Simulation summary

r2SCAN+SOC gives a bismuth dopant on a selenium site (site 2 of 2) in Al2Cu2Se3Te (C2) (1 in 12) (remark: doubtful: it includes the strain energy of another functional's geometry) a substitution energy of 2.63 eV.

r2SCAN+rVV10 gives a silver dopant on an aluminum site in rhombohedral AlBiO3 (R3c) (1 in 8) (remark: doubtful: it includes the strain energy of another functional's geometry) a substitution energy of 9.80 eV.

MACE-MPA-0 (machine-learned potential) gives a copper dopant on a nickel site in Ni4UZn (F-43m) (1 in 16) a substitution energy of 0.42 eV.

vdW-DF3-opt1 gives an yttrium dopant on a barium site in BaGe2Rh3 (P6/mmm) (1 in 6) (remark: doubtful: it includes the strain energy of another functional's geometry) a substitution energy of -0.49 eV.

PBEsol predicts that an iron dopant on a chromium site (site 3 of 3) in Cr5MnRh6 (Cmmm) (1 in 15) (remark: not the ground state; doubtful) has a substitution energy of -0.08 eV.

PBEsol predicts that Na substituting for Y in YVO4 (I41/amd) (1 in 6) has a substitution energy of 10.14 eV.

r²SCAN predicts that an antimony dopant on a copper site in Ba2CuO4Zn (P4/mmm) (1 in 4) (remark: doubtful) has a substitution energy of 1.00 eV.

PBEsol predicts that a lithium dopant on a magnesium site (site 1 of 2) in BiMgO3 (R3) (1 in 8) has a substitution energy of 2.60 eV.